{"compound": "aluminium nitride (AlN)", "system": "Ti–Ga defect pair (Ti_{Al}–Ga_{Al}), charge 0, spin 1/2, about C1 symmetry, nucleus: Ti with 4 N at 1.96 to 2.05 Å, part of the defect and with the most spin", "method": "PBEsol on HSE06 geometries", "remark": "not checked against measurements", "C_Q(⁴⁷Ti) [MHz]": -30.7}
{"compound": "surface reaction Al(Me-amd)(CH3)2* ⟶ Al(CH3)2* + Me-amd* on a Co(0001) slab", "system": "Me-amd: N,N'-dimethylacetamidinate", "method": "RPBE//rev-vdW-DF2", "remark": "the reactant is unbound in this method, so this means little", "activation barrier relative to the adsorbed reactant [eV]": 0.35}
{"compound": "MgZnO2, Pmc2₁ phase, with 6.25% of Zn replaced by Nb (1.3 × 10^21 cm^-3)", "system": "ordered alloy, neutral dopants in a periodic supercell, undoped r2SCAN lattice parameters, without SOC", "method": "HSE06 on r²SCAN geometries", "remark": "not checked against measurements", "Nb d-band center (minority spin, in the conduction band) relative to the valence band maximum [eV]": 6.88, "E_min − E_VBM of the minority-spin Nb d level in the conduction band [eV]": 6.56, "E_top(Nb d, minority spin, in CB) − E_VBM [eV]": 7.19, "filling of the minority-spin CB level with Nb d character [%]": 0.0, "localisation on Nb of the minority-spin Nb d level resonant in the conduction band [%]": 60}
{"compound": "a-Y2O3", "system": "one He atom, at one cell's bottleneck, in a ring of 3 Y and 3 O atoms, centred 1.93 Å from the nearest atom of the undisturbed glass, closest contact He to O 2.12 Å", "method": "rev-vdW-DF2 on r²SCAN+rVV10 geometries", "remark": "not checked against measurements; a learned potential made the glass", "bottleneck energy of the easiest permeation path through the glass, relative to the permeant in vacuum [eV]": 1.48, "diffusion energy barrier ΔE_diff (top of the easiest pathway through the glass, with the lowest-energy site as zero) [eV]": 1.16}
{"compound": "NH3(ads) → NH2(ads) + H(ads) on Mo(110) at an I precoverage of 6.2 nm⁻²", "system": "1.12 nm² surface supercell", "method": "harmonic transition-state theory on RPBE//rev-vdW-DF2", "remark": "any barrier to entering the layer is left out", "log10(reaction probability per collision from the gas) at 300 °C, site blocking by the layer ignored": -10.7}
{"compound": "α-cristobalite SiO2(101) with 4.9 single silanols per nm²", "system": "band of the torsion of OH bonded to Si (one mode per cell) at the reacting site after the step O-H* + HfCp2Cl2 → O-Hf(C5H5)2Cl* + HCl, 1.6 nm² cell", "method": "r²SCAN+rVV10", "remark": "such values missed their lab check in r2SCAN+rVV10; the product may have lower forms; less sure, as it couples to atoms that were held", "ω_harm [cm⁻¹]": 505, "harmonic frequency of the deuterated isotopologue (D replacing H) [cm⁻¹]": 370}
{"compound": "reaction CO* → C* + O* on Si-terminated HfSi(210) (axes b < c < a)", "method": "rev-vdW-DF2", "remark": "the surface itself rearranges", "transition-state C–O bond length for the bond being broken [Å]": 1.73, "ν_imag of the transition state (magnitude, slab frozen) [cm⁻¹]": 422, "q_Bader(ads) at the TS [e]": -2.66, "ZPE correction to E_a,fwd [eV]": -0.05}
{"compound": "cubic boron monoarsenide", "space_group": "No. 216", "system": "Si–C defect pair (Si_{B}–C_{As}), energetically preferred configuration in each charge state", "method": "DFT-HSE06", "remark": "not checked against measurements", "lowest eigenvalue of the elastic dipole tensor in charge state 0 (positive for lattice expansion) [eV]": -4.9, "intermediate eigenvalue of the elastic dipole tensor in charge state 0 (positive for lattice expansion) [eV]": -4.9, "P_1 in the 0 charge state (elastic dipole principal values ordered P_1 ≥ P_2 ≥ P_3, positive for dilatation of the crystal) [eV]": -3.4}
{"compound": "hydrogen-terminated Si(111) surface", "system": "reaction Si3H8(g) + H* → Si2H5* + SiH4(g) (exchange with a surface group; the molecule's Si atom gives one of its own H atoms to the leaving group, and takes the surface's) at a surface Si atom, 1.15 nm² surface cell", "method": "transition-state theory on HSE06-D3(BJ)//r²SCAN+rVV10 with a CCSD(T) cluster correction", "remark": "not checked against measurements", "common logarithm of the rate coefficient in s⁻¹ for reaction from the adsorbed state at T = 800 °C": 3.7, "common logarithm of the rate coefficient in s⁻¹ for reaction from the adsorbed state at T = 1000 °C": 5.0}
{"compound": "hexagonal WS2 (2H, P63/mmc) with 6.25% Se occupancy of the S site (2.3×10²¹ Se atoms/cm³)", "system": "layered crystal in bulk form, neutral dopant superlattice, r2SCAN+rVV10 cell parameters of the undoped host, SOC excluded", "method": "TASK on r²SCAN+rVV10 geometries", "remark": "not checked against measurements", "host-band free-carrier count per dopant": 0.00}
{"compound": "amorphous Ga-Zn oxide (Ga:Zn = 1:2)", "system": "Zn atom (bonded to 5 O; to 4 O without the defect; 2.49 Å from the defect) at interstitial H (charge -1; as a hydroxyl; nearest metals Zn at 2.5 Å, Zn at 2.6 Å, Ga at 2.7 Å, Zn at 2.7 Å and Ga at 2.7 Å)", "method": "LAK on r²SCAN geometries", "remark": "such values missed their lab check; a learned potential made the glass; metals trap two of the electrons, and in HSE06 such forms are almost never as stable as charge +1; includes a lasting rearrangement of the glass", "nuclear quadrupole coupling constant C_Q of ⁶⁷Zn [MHz]": -26.9}
{"compound": "amorphous In-Ga oxide (In:Ga = 1:2)", "system": "O atom (bonded to 3 Ga; 3.11 Å from the defect) at an O vacancy (charge +2; the missing O was bonded to 3 Ga; nearest metals Ga at 1.9 Å, Ga at 2.2 Å, Ga at 2.6 Å, In at 2.8 Å and Ga at 3.1 Å)", "method": "HSE06 on r²SCAN geometries", "remark": "such values missed their lab check; a learned potential made the glass; includes a lasting rearrangement of the glass", "¹⁷O quadrupolar coupling constant C_Q [MHz]": 4.92}